First-principles data

crystal & space group & system & theory & remark & result & lab value \\
\hline
HfTi2SiC4 & P3m1, trigonal & +1.6% (0001) biaxial strain, out-of-plane dimension fixed & PET-OMat-S+D3(BJ) (machine-learned potential) & - & E_strained − E_unstrained 7.467 meV/atom; average in-plane normal stress (+ tensile, − compressive) 5.725 GPa & - \\
Mg6AlSn & Amm2 & - & HISS & doubtful: the k-mesh, or the interpolation on it, may be too coarse & density of states N(E) averaged over approximately EF ± 0.2 eV 0.330 states/eV per atom & - \\
WO3 & P21/c & +1.2% shear strain between [001] and [010] & WC & - & E_strained − E_unstrained 0.213 meV/atom; shear stress 0.440 GPa & - \\
Ba4Au & Pm-3m, cubic & - & SG4 & - & average volume per atom 53 Å³/atom & - \\
Sr2CuO4 & I4/mmm, tetragonal & P = 4 GPa & r2SCAN & - & a-axis length 3.810 Å; lattice parameter c 12.13 Å; ρ 5.709 g/cm³; average nearest-neighbor distance 2.059 Å; shortest bond length from O to its first coordination sphere 1.902 Å; first-shell O bond distance (max.) 1.905 Å & Sr2CuO4 (I4/mmm) at ambient pressure: a = 3.795, c = 12.507 Å (oxygen content 4-δ) \\
Y4Au3Li & P4/mmm, tetragonal & biaxial ε∥ = +1.2%, (001) plane & r2SCAN & - & average volume per atom 24 Å³/atom & - \\
cubic BaFeO3 & - & P = 1.5 GPa & PBEsol & - & lowest q = 0 optical phonon frequency ν_opt (minus sign if imaginary) 176.8 cm⁻¹ & - \\
Cu2CaSnSe3S & Cm & - & PET-OMat-S (machine-learned potential) & without LO-TO splitting & highest optical phonon frequency at Γ 307 cm⁻¹ & - \\
ZnPd2Cu & Fm-3m, cubic & biaxial ε∥ = +1.6%, (110) plane & HSE06 & without LO-TO splitting & highest optical phonon frequency at Γ 208 cm⁻¹ & - \\
Li2YAlSe2S2 & C2, monoclinic & - & HSE06 & - & lowest q = 0 optical phonon frequency ν_opt (minus sign if imaginary) 78.38 cm⁻¹ & - \\
ZrSSe & P21/m & +1.5% biaxial strain in the (100) plane & DD-r2SCANH & - & calculated direct gap Eg,dir 1.861 eV & - \\
CaGaAlSe2S2 & P21 & +1.6% biaxial strain in the (010) plane & PBEsol & - & E_strained − E_unstrained 4.097 meV/atom; average in-plane normal stress (+ tensile, − compressive) 1.667 GPa & - \\
CdCo3Ge2 & P6/mmm, hexagonal & - & PBEsol & - & elastic constant C33 259.4 GPa; elastic constant C44 84.66 GPa; largest on-site spin moment 0.316 μB; Hill-averaged Poisson ratio 0.284; isotropic aggregate VP 5.595 km s⁻¹; shear sound speed (polycrystalline) 3.072 km s⁻¹ & - \\
LaNiCuSi & P63mc, hexagonal & - & PBEsol & - & heat of formation -0.5 eV/atom & - \\
CuNi2InSb & P3m1, trigonal & - & HSE06 & - & calculated band gap 0.0 eV & - \\
CsCl-type PdIn & - & biaxial ε∥ = -1%, (111) plane & PET-MAD-S 1.6 (machine-learned potential) & - & average volume per atom 17 Å³/atom & - \\